Computed values

Q: What does r2SCAN meta-GGA give for ZnMgGeS<sub>4</sub> (I-4, No. 82)?
A: The calculated bandgap is 2.46 eV.

Q: What does DD-r2SCANH with spin-orbit coupling give for LaAlGe2O7 (P21/c)?
A: The calculated bandgap is 6.95 eV.